Calculated properties

When Heusler GaNi2Sc is calculated with PBEsol, the formation enthalpy is -0.6 eV per atom.
When trigonal K6NaAs7F42 (space group P-3, trigonal) is calculated with r2SCAN+rVV10, the formation enthalpy is -2.6 eV per atom.
When MgIn (space group P4/mmm) is calculated with r2SCAN, the formation enthalpy is -0.1 eV per atom.
When tetragonal WTa6Ti (space group P4/mmm, tetragonal) is calculated with r2SCAN+rVV10, the formation enthalpy is 0.0 eV per atom.
When Cs2HgP4O12 (space group I-4) is calculated with r2SCAN+rVV10, the formation enthalpy is -2.2 eV per atom.
When monoclinic ThAl2CaO6 (space group P2_1/m, monoclinic) is calculated with r2SCAN, the formation enthalpy is -3.6 eV per atom.
When rhombohedral ordered Rb0.75Na0.25F (space group R-3m, rhombohedral) is calculated with r2SCAN, the formation enthalpy is -2.8 eV per atom.
We ran r2SCAN+rVV10 on NdBr3 (space group R-3) and found that its formation enthalpy is -2.1 eV per atom. In experiments on NdBr3 (Cmcm), the formation enthalpy is -873.2 kJ/mol (298.15 K).
When cubic MgBa2Cl6 (space group Fm-3m, cubic) is calculated with r2SCAN+rVV10, the formation enthalpy is -2.7 eV per atom.
When trigonal TeSe2O6 (space group P-3, trigonal) is calculated with r2SCAN+rVV10, the formation enthalpy is -0.8 eV per atom.
We ran r2SCAN+rVV10 on trigonal Cu2Pt4Ir3 (space group P-3m1, trigonal) and found that its formation enthalpy is -0.1 eV per atom.
When monoclinic ScTm3Te6 (space group C2/m, monoclinic) is calculated with r2SCAN, the formation enthalpy is -1.6 eV per atom.
When Li2NiF4 (space group I4/mmm) is calculated with r2SCAN, the formation enthalpy is -2.7 eV per atom.
When triclinic Hg2GeF6 (space group P-1, triclinic) is calculated with r2SCAN, the formation enthalpy is -2.1 eV per atom.
When tetragonal Bi2AcNaTe (space group P4/nmm, tetragonal) is calculated with r2SCAN+rVV10, the formation enthalpy is -1.0 eV per atom.
We ran r2SCAN+rVV10 on rhombohedral Be2Sc3Si2As (space group R-3m, rhombohedral) and found that its formation enthalpy is -0.9 eV per atom.